Calculated properties

Q: What does r²SCAN+rVV10 give for the Ir(111)/Pca2_1-Hf0.5Zr0.5O2(111)/Ir(111) junction in short circuit (6 cation planes thick, ordered alloy, fcc Ir strained to fit the film, abrupt single-domain model, polarization counted from cubic fluorite, with 1/2 O added for each outermost cation at its top interface, polarized toward the top interface, at the interface that the polarization points away from) (remark: not checked against measurements)?
A: The areal density of contacts from the film's Zr to the electrode's Ir is 13.3 per nm², the shortest length of contacts from the film's Zr to the electrode's Ir is 3.07 Å and the mean length of contacts from the film's Zr to the electrode's Ir is 3.41 Å.